## monoclinic V₁₀NbW (space group #10)
r2SCAN+SOC results
remark: doubtful: it includes the strain energy of another functional's geometry
energy per atom referenced to the C2/m atomic arrangement: -1.850 meV atom⁻¹

## monoclinic ZrSeTe (space group #10)
vdW-DF2 results
remark: doubtful: it includes the strain energy of another functional's geometry
energy per atom referenced to the C2/m atomic arrangement: 8.051 meV atom⁻¹